aminated (001)-oriented monoclinic HfO2 with surface densities of 3.8 nm⁻² for bridging NH2 and 3.8 nm⁻² for bridging OH, surface Hf atom (bonded to 5 O, and to O of the adsorbate; 1.4 Å below the adsorbate-free surface's top heavy atom) beside reacted atomic O (turned into H2NO (with NH2 from the slab, on Hf)), θ = 0.95 nm⁻² | r2SCAN+rVV10 (remark: the surface is metastable, as it has a lower form; other products may be lower) | minimum Hf–O bond length: 1.97 Å | longest Hf-O bond distance: 2.19 Å | d(Hf–O_ads): 2.11 Å